Crystal & System & Method & Remark & Result \\
\hline
amorphous SiO2 with one OH group to six Si (modelled as Si36O75H6) & reaction Si-O + H2 → Si-H + H-O of one molecule with one Si-O bond, at one 1.61 Å bond picked as typical, with the attacked Si bonded to 4 O, and the leaving O to 2 Si at an angle of 157° to the bond & rev-vdW-DF2 on r²SCAN+rVV10 geometries & barely checked against measurements; the glass is a bond-switching model; probably about 0.2 eV too low, to judge by coupled cluster on molecules & saddle-point energy (isolated molecule + pristine glass taken as zero) 2.43 eV; transition-state energy above the molecule's lowest state beside the bond 2.06 eV \\
amorphous SiOCN with 11% H (modelled as Si40O40N18C10H14) & reaction Si-N + H2 → Si-H + H-N of one molecule with one Si-N bond, at one 1.77 Å bond picked as typical, with the attacked Si bonded to 1 O, 2 N and 1 C, and the leaving N to 3 Si at angles of 107° and 122° to the bond & r²SCAN+rVV10 & barely checked against measurements; the glass is a bond-switching model; probably about 0.2 eV too low, to judge by coupled cluster on molecules; the attacked bond doesn't fully break & saddle-point energy (isolated molecule + pristine glass taken as zero) 2.49 eV; transition-state energy above the molecule's lowest state beside the bond 1.15 eV \\
amorphous TiO2 with 4.1 OH per nm² & reaction [C4H9S]* + MoCl5 → Cl* + [C4H9S]MoCl4 at a full inhibitor layer of butanethiol (bound by BuSH + OH* → C4H9S* + H2O; 2.7 per nm²), 1.46 nm² cell & rev-vdW-DF2//r²SCAN+rVV10 & not checked against measurements; from a constrained structure, not a true saddle; one patch of a glass that a learned potential made; the products lie above the transition state & apparent barrier (transition state vs. separated reactants) -1.32 eV \\
amorphous SiO2 with 4.1 OH per nm² & reaction O-[C3H9Si]* + Zr(NMe2)4 → O-Zr(NMe2)3* + [C3H9Si]NMe2 (Zr(NMe2)4 = tetrakis(dimethylamido)zirconium) at a full inhibitor layer of (dimethylamino)trimethylsilane (bound by SiMe3(NMe2) + H* → SiC3H9* + C2H7N; 2.8 per nm²), 1.45 nm² cell & HSE06-D3(BJ)//r²SCAN+rVV10 & not checked against measurements; one patch of a glass that a learned potential made; the slab has a lower form & apparent barrier (transition state vs. separated reactants) 1.64 eV; transition-state energy relative to the adsorbed state 2.41 eV; ΔE, separated reactants → adsorbed products 0.26 eV; reaction energy to the fully separated products, referenced to the separated reactants -0.60 eV \\
bare W(110) & reaction [CH3O3S]* + HfCl4 → Cl* + [CH3O3S]HfCl3* at a full inhibitor layer of methanesulfonic acid (bound by MeSO3H → CH3SO3* + ½ H2; 6.1 per nm²), 1.48 nm² cell & r²SCAN+rVV10 & not checked against measurements & apparent barrier (transition state vs. separated reactants) 1.55 eV; transition-state energy relative to the adsorbed state 2.65 eV \\
hybrid organosilica glass (SiCOH) with CH2 substituted for one in four bridging oxygens (simulation cell Si32C16O48H32) & reaction Si-O + HCl → Si-Cl + H-O of one molecule with one Si-O bond, at one 1.62 Å bond picked as typical, with the attacked Si bonded to 4 O, and the leaving O to 2 Si at an angle of 144° to the bond & r²SCAN on r²SCAN+rVV10 geometries & barely checked against measurements; the glass is a bond-switching model; probably about 0.2 eV too low, to judge by coupled cluster on molecules; the attacked bond doesn't fully break & saddle-point energy (isolated molecule + pristine glass taken as zero) 1.69 eV; transition-state energy above the molecule's lowest state beside the bond 1.79 eV \\
bare (111) face of copper & reaction Hf(NMe2)4 → C8H23HfN4* + H* (by C-H scission; Hf(NMe2)4 = tetrakis(dimethylamido)hafnium) at a full inhibitor layer of methanethiol (bound by MeSH → CH3S* + ½ H2; 6.1 per nm²), 1.48 nm² cell & optB88-vdW//r²SCAN+rVV10 & not checked against measurements; an unconfirmed saddle; the inhibitors move aside, over an unknown barrier & apparent barrier (transition state vs. separated reactants) 1.03 eV; transition-state energy relative to the adsorbed state 1.91 eV \\
pristine TiN(100) & reaction [C6H6N]* + MoCl5 → Cl* + [C6H6N]MoCl4 at a full inhibitor layer of aniline (bound by aniline → C6H6N* + ½ H2; 4.5 per nm²), 1.78 nm² cell & r²SCAN+rVV10 & not checked against measurements; other bonds change too; the top may be a constrained point on the way into the layer & apparent barrier (transition state vs. separated reactants) 0.50 eV \\
a-Si3N4 with 4.3 NH2/nm² and 4.3 NH/nm² & reaction N-H* + MoCl5 → N-MoCl4* + HCl at a full inhibitor layer of 1,2,4-triazole (bound by triazole + NH2* → C2H2N3* + NH3; 3.4 per nm²), 1.16 nm² cell & HSE06-D3(BJ)//r²SCAN+rVV10 & not checked against measurements; its edge-sharing tetrahedra may be unusually reactive; one patch of a glass that a learned potential made; the slab has a lower form & apparent barrier (transition state vs. separated reactants) 1.36 eV; transition-state energy relative to the adsorbed state 2.91 eV; transition-state energy difference between the inhibited and uninhibited surfaces (inhibited − uninhibited, each at its best site) 2.62 eV; ΔE, separated reactants → adsorbed products 0.26 eV; reaction energy to the fully separated products, referenced to the separated reactants -0.11 eV \\
amorphous phase of La2Si2O7 & reaction Si-O + H2O → Si-OH + H-O of one molecule with one Si-O bond, at one 1.62 Å bond picked for a low product, with the attacked Si bonded to 4 O, and the leaving O to 1 Si and 2 La at angles of 100° and 145° to the bond & r²SCAN on r²SCAN+rVV10 geometries & barely checked against measurements; a learned potential made the glass; other bonds change too; probably about 0.2 eV too low, to judge by coupled cluster on molecules; the search is unsure in glasses with a metal; a higher saddle may lie on the way & saddle-point energy (isolated molecule + pristine glass taken as zero) 0.83 eV \\
methyl-terminated OSG (SiCOH) with Me/Si ≈ 0.33 (Si30C10O55H30 cell) & reaction Si-O + HCl → Si-Cl + H-O of one molecule with one Si-O bond, at one 1.62 Å bond picked for a low transition state, with the attacked Si bonded to 4 O, and the leaving O to 2 Si at an angle of 122° to the bond & PBE0-D3(BJ) on r²SCAN+rVV10 geometries & barely checked against measurements; the glass is a bond-switching model; probably about 0.2 eV too low, to judge by coupled cluster on molecules & saddle-point energy (isolated molecule + pristine glass taken as zero) 0.78 eV; transition-state energy above the molecule's lowest state beside the bond 1.20 eV \\
bare (111) face of platinum & reaction Ru(tmm)(CO)3 → C7H5O3Ru* + H* (by C-H scission; Ru(tmm)(CO)3 = tricarbonyl(trimethylenemethane)ruthenium) at a full inhibitor layer of ethanol (bound by EtOH → C2H5O* + ½ H2; 4.2 per nm²), 1.67 nm² cell & optB88-vdW//r²SCAN+rVV10 & not checked against measurements; the reference layer relaxed to a lower form & apparent barrier (transition state vs. separated reactants) 1.43 eV; transition-state energy relative to the adsorbed state 2.02 eV; transition-state energy difference between the inhibited and uninhibited surfaces (inhibited − uninhibited, each at its best site) 3.64 eV; ΔE, separated reactants → adsorbed products 1.00 eV \\
porous methylated silica glass (SiCOH) containing two CH3 groups per three Si (modeled by Si27C18O45H54) & reaction Si-O + HF → Si-F + H-O of one molecule with one Si-O bond, at one 1.62 Å bond picked as typical, with the attacked Si bonded to 3 O and 1 C, and the leaving O to 2 Si at an angle of 141° to the bond & r²SCAN+rVV10 & barely checked against measurements; the glass is a bond-switching model; probably about 0.2 eV too low, to judge by coupled cluster on molecules & saddle-point energy (isolated molecule + pristine glass taken as zero) 0.89 eV; transition-state energy above the molecule's lowest state beside the bond 1.31 eV \\
bare (110) face of molybdenum & reaction [S]* + MoO2Cl2 → Cl* + [S]MoO2Cl* at a full inhibitor layer of hexanethiol (bound by HexSH → C6H13* + S* + ½ H2; 2.6 per nm²), 1.54 nm² cell & r²SCAN+rVV10 & not checked against measurements; from a constrained structure, not a true saddle & apparent barrier (transition state vs. separated reactants) -2.09 eV; transition-state energy relative to the adsorbed state 0.42 eV \\
amorphous phase of HfSiO4 & reaction Hf-O + H2O → Hf-OH + H-O of one molecule with one Hf-O bond, at one 2.1 Å bond picked for a low transition state, with the attacked Hf bonded to 5 O, and the leaving O to 3 Hf at angles of 97° and 108° to the bond & PBE0-D3(BJ) on r²SCAN+rVV10 geometries & barely checked against measurements; a learned potential made the glass; probably about 0.2 eV too low, to judge by coupled cluster on molecules; the search is unsure in glasses with a metal; the attacked bond doesn't fully break & saddle-point energy (isolated molecule + pristine glass taken as zero) -0.65 eV; transition-state energy above the molecule's lowest state beside the bond 0.48 eV \\
Si(100)(2×1) saturated with one OH/H pair per dimer (all OH on one side of the row) & reaction O-H* + MoO2Cl2 → O-MoO2Cl* + HCl at a full inhibitor layer of (dimethylamino)trimethylsilane (bound by SiMe3(NMe2) + H* → SiC3H9* + C2H7N; 3.4 per nm²), less one molecule per cell,, 1.18 nm² cell & optB88-vdW//r²SCAN+rVV10 & not checked against measurements; an unconfirmed saddle & apparent barrier (transition state vs. separated reactants) -0.03 eV; transition-state energy relative to the adsorbed state 0.86 eV; transition-state energy difference between the inhibited and uninhibited surfaces (inhibited − uninhibited, each at its best site) 0.23 eV \\
clean C54-TiSi2(001) surface & reaction [C2H6N]* + HfCl4 → Cl* + [C2H6N]HfCl3 at a full inhibitor layer of (dimethylamino)trimethylsilane (bound by SiMe3(NMe2) → SiC3H9* + C2H6N*; 1.3 per nm²), 1.57 nm² cell & rev-vdW-DF2//r²SCAN+rVV10 & not checked against measurements; from a constrained structure, not a true saddle; the slab has a lower form; the top may be a constrained point on the way into the layer & apparent barrier (transition state vs. separated reactants) -0.55 eV \\
amorphous HfO2 with 6.7 OH/nm² & reaction [C4H9S]* + MoO2Cl2 → Cl* + [C4H9S]MoO2Cl at a full inhibitor layer of butanethiol (bound by BuSH + OH* → C4H9S* + H2O; 3.3 per nm²), less one molecule per cell,, 1.19 nm² cell & optB88-vdW//r²SCAN+rVV10 & not checked against measurements; from a constrained structure, not a true saddle; one patch of a glass that a learned potential made; the constraint may raise the top & apparent barrier (transition state vs. separated reactants) -0.74 eV; transition-state energy relative to the adsorbed state 0.46 eV \\
amorphous Al2O3 with 7.2 OH/nm² & reaction O-H* + MoO2Cl2 → O-MoO2Cl* + HCl at a full inhibitor layer of CF3COOH (bound by CF3COOH + OH* → C2O2F3* + H2O; 3.6 per nm²), less one molecule per cell,, 1.11 nm² cell & ωB97M-V//r²SCAN+rVV10 & not checked against measurements; one patch of a glass that a learned potential made; the slab has a lower form & apparent barrier (transition state vs. separated reactants) -0.37 eV; transition-state energy relative to the adsorbed state 0.76 eV; ΔE, separated reactants → adsorbed products -0.85 eV; reaction energy to the fully separated products, referenced to the separated reactants -0.41 eV \\
amorphous phase of Hf2Si2O5N2 & reaction Si-N + H2O → Si-OH + H-N of one molecule with one Si-N bond, mean over 3 typical bonds & rev-vdW-DF2 on r²SCAN+rVV10 geometries & barely checked against measurements; a learned potential made the glass; probably about 0.2 eV too low, to judge by coupled cluster on molecules; the search is unsure in glasses with a metal; many such bonds gave no path; at some sites the attacked bond doesn't fully break; at some sites a higher saddle may lie on the way & saddle-point energy (isolated molecule + pristine glass taken as zero) 1.58 eV \\
amorphous Ta2O5 with 4.7 OH per nm² & reaction [C6H5N]H* + Hf(NMe2)4 → [C6H5N]Hf(NMe2)3* + HNMe2 (Hf(NMe2)4 = tetrakis(dimethylamido)hafnium) at a full inhibitor layer of aniline (bound by aniline + OH* → C6H6N* + H2O; 3.9 per nm²), less one molecule per cell,, 1.27 nm² cell & ωB97M-V//r²SCAN+rVV10 & not checked against measurements; from a constrained structure, not a true saddle; one patch of a glass that a learned potential made; the slab has a lower form; the true top may be higher & apparent barrier (transition state vs. separated reactants) -0.39 eV; transition-state energy relative to the adsorbed state 0.49 eV \\
(3 NH2 + 1 NH3) per 4 top Al atoms on AlN(0001) & reaction N-H* + Ru(PhEt)(Et-chd) → N-Ru(PhEt)(Et-chd·H)* (Ru(PhEt)(Et-chd) = (1-ethyl-1,4-cyclohexadiene)(ethylbenzene)ruthenium), 1.00 nm² cell & optB88-vdW//r²SCAN+rVV10 & r2SCAN+rVV10 missed its lab check on barriers; a lower path may exist; the polar slab has an unscreened field & apparent barrier (transition state vs. separated reactants) 1.56 eV \\
hydroxylated m-ZrO2(-111) with 4.5 bridging OH/nm² & reaction O-[C4H12NSi]* + Zr(NMe2)4 → O-Zr(NMe2)3* + [C4H12NSi]NMe2* (Zr(NMe2)4 = tetrakis(dimethylamido)zirconium) at a full inhibitor layer of bis(dimethylamino)dimethylsilane (bound by SiMe2(NMe2)2 + H* → SiC4H12N* + C2H7N; 2.3 per nm²), 1.33 nm² cell & HSE06-D3(BJ)//r²SCAN+rVV10 & not checked against measurements; from a constrained structure, not a true saddle; the reference layer relaxed to a lower form & apparent barrier (transition state vs. separated reactants) 3.33 eV; transition-state energy relative to the adsorbed state 4.03 eV \\
OH-terminated a-WO3 (4.1 OH/nm²) as a model for tungsten native oxide & reaction O-[C3H9Si]* + Ru(EtCp)2 → O-Ru(EtCp)* + [C3H9Si]EtCp (Ru(EtCp)2 = bis(ethylcyclopentadienyl)ruthenium) at a full inhibitor layer of (dimethylamino)trimethylsilane (bound by SiMe3(NMe2) + H* → SiC3H9* + C2H7N; 2.7 per nm²), 1.46 nm² cell & r²SCAN+rVV10 & not checked against measurements; from a constrained structure, not a true saddle; one patch of a glass that a learned potential made & apparent barrier (transition state vs. separated reactants) 4.38 eV; transition-state energy relative to the adsorbed state 5.05 eV \\